Computed values

When Pd8W (I4/mmm) is calculated with MS1 (remark: doubtful: it includes the strain energy of another functional's geometry), the ΔHf is -0.14 eV per atom.
When AsRh3Zn2 (P-3m1) is calculated with HSE (remark: doubtful: it includes the strain energy of another functional's geometry), the ΔHf is -0.61 eV per atom.
When Nb2SSe (Fmm2) is calculated with SevenNet-l3i5 (machine-learned potential), the ΔHf is -0.70 eV per atom.
We ran GGA-PBEsol on Mg8SSe7 (P3m1) and found that its ΔHf is -1.24 eV per atom.
When Cu12Si5 (R32) is calculated with LAK (remark: doubtful: it includes the strain energy of another functional's geometry), the ΔHf is 0.07 eV per atom.
When S3SeSn4 (Amm2) is calculated with r2SCAN+rVV10, the ΔHf is -0.51 eV per atom.
When Ni2SnSb (P-6m2) is calculated with r²SCAN, the ΔHf is -0.27 eV per atom.
When Mg2AlO4 (I4/mmm) is calculated with r²SCAN, the ΔHf is -2.53 eV per atom.